First-principles data

crystal	system	method	remark	²⁷Al Fermi contact coupling A$_{iso}$ [MHz]	²⁷Al anisotropic hyperfine constant b (A∥ = a + 2b) [MHz]
α-aluminum oxide	substitutional Tc impurity at the Al site (Tc$_\text{Al}$), charge +2, spin 1, about C1 symmetry, nucleus: Al with 6 O at 1.84 to 1.96 Å, 3.32 Å from the atom with the most spin	DD-PBE0 on HSE06 geometries	the isotropic part lacks core polarization	6.47	1.05
aluminum nitride (AlN)	complex of a substitutional Mg impurity at the Al site and a substitutional Sc impurity at the Al site (Mg$_\text{Al}$–Sc$_\text{Al}$), charge 0, spin 1/2, about Cs symmetry, nucleus: Al with 4 N at 1.87 to 1.91 Å, 1.91 Å from the atom with the most spin, mean of 2 alike	DD-PBE0 on HSE06 geometries	the isotropic part lacks core polarization	-25.3	1.15